DFT results

Q: What does r2SCAN give for Sn2Ga4Hg2Mn (space group #10)?
A: The magnetic moment is 0.0 μB/atom.

Task: estimate the r2SCAN+rVV10 result for a (11-23)-oriented InBeAsTe surface (space group #160).
Answer: surface energy γ 0.7 J/m^2

Task: estimate the r2SCAN result for V3BiLa2O12 (space group #15).
Answer: bulk modulus 114 GPa

Q: What does r2SCAN give for Nd4Zn12PbSnGe4 (space group Pmm2)?
A: The enthalpy of formation is -0.4 eV per atom.